At the r2SCAN meta-GGA level, Ba3As6P8 [C2/m] shows a heat of formation of -0.56 eV per atom.